Calculated properties

CaFeO2 (P4/mmm), on the lattice of CaCuO2
functional: DFT (PBE)
N(E) within ~0.2 eV of E<sub>F</sub>: 0.433 states/eV per atom
Fermi-surface average of v<sub>F</sub>: 3.653 10⁵ m/s
spin polarisation of the electronic states near the Fermi level: -62.36 %
maximum spin magnetic moment on a single atom: 2.849 μ_B

Sb<sub>2</sub>Se<sub>2</sub>Te, 2D slab, +3% biaxial strain in its plane
functional: DFT (PBE)
remark: without LO-TO splitting
highest phonon wavenumber at q = 0 (without LO–TO splitting): 174 1/cm

CeRu2Si2 (cerium ruthenium silicide) (I4/mmm, tetragonal)
functional: PET-OMat-S (machine-learned potential)
remark: without LO-TO splitting
highest phonon wavenumber at q = 0 (without LO–TO splitting): 382 1/cm

orthorhombic Nb<sub>3</sub>WO<sub>8</sub> (Cmmm), +2% biaxial strain in the (010) plane, other dimensions held
functional: DFT (LDA)
N(E) within ~0.4 eV of E<sub>F</sub>: 0.492 states/eV per atom